* La4AsSe3 in Pm-3m, No. 221: r2SCAN+rVV10 colour CIELAB (L*) 51, colour CIELAB (a*) -12, colour CIELAB (b*) -1, colour CIELAB (C*) 12
* La2Pd3AlSn4 in P-4m2: r2SCAN colour CIELAB (L*) 77, colour CIELAB (a*) 1, colour CIELAB (b*) 2, colour CIELAB (C*) 2
* Sc3MgPt2 in Pmc2_1, No. 26: r2SCAN colour CIELAB (L*) 75, colour CIELAB (a*) 2, colour CIELAB (b*) 9, colour CIELAB (C*) 9
* ScZr2Ru5B2 in P4/mbm, No. 127: r2SCAN colour CIELAB (L*) 74, colour CIELAB (a*) -1, colour CIELAB (b*) -5, colour CIELAB (C*) 5
* Sr2MgNi2 in Immm: r2SCAN colour CIELAB (L*) 80, colour CIELAB (a*) -1, colour CIELAB (b*) 1, colour CIELAB (C*) 1
* PdCuAl2 in P4/mmm, No. 123: r2SCAN colour CIELAB (L*) 79, colour CIELAB (a*) -2, colour CIELAB (b*) -2, colour CIELAB (C*) 3
* SrZn2Al2 in I4/mmm, No. 139: r2SCAN colour CIELAB (L*) 80, colour CIELAB (a*) -2, colour CIELAB (b*) -1, colour CIELAB (C*) 2
* Y4Rh3In in P4/mmm: r2SCAN colour CIELAB (L*) 68, colour CIELAB (a*) 5, colour CIELAB (b*) -2, colour CIELAB (C*) 6
* Mg3Ga12Al in P4/mmm, No. 123: r2SCAN colour CIELAB (L*) 96, colour CIELAB (a*) 0.00, colour CIELAB (b*) 0.00, colour CIELAB (C*) 0.00
* AgIn2 in Cmmm, No. 65: r2SCAN colour CIELAB (L*) 93, colour CIELAB (a*) 0.00, colour CIELAB (b*) 0.00, colour CIELAB (C*) 1
* Sc8C3NSe3 in R-3m: r2SCAN colour CIELAB (L*) 65, colour CIELAB (a*) 0.00, colour CIELAB (b*) -1, colour CIELAB (C*) 1
* AuSn5Te4 in I4/mmm, No. 139: r2SCAN+rVV10 colour CIELAB (L*) 86, colour CIELAB (a*) 2, colour CIELAB (b*) 0.00, colour CIELAB (C*) 2
* RhGaAl4 in I41/amd: r2SCAN colour CIELAB (L*) 72, colour CIELAB (a*) 5, colour CIELAB (b*) -10, colour CIELAB (C*) 11
* CaMgPtIn in Amm2, No. 38: r2SCAN colour CIELAB (L*) 75, colour CIELAB (a*) 7, colour CIELAB (b*) -2, colour CIELAB (C*) 7
* Ca3Y5 in P4/mmm, No. 123: r2SCAN colour CIELAB (L*) 79, colour CIELAB (a*) 1, colour CIELAB (b*) 5, colour CIELAB (C*) 5
* Ti4ZnInC2 in P-6m2, No. 187: r2SCAN colour CIELAB (L*) 73, colour CIELAB (a*) -1, colour CIELAB (b*) -1, colour CIELAB (C*) 2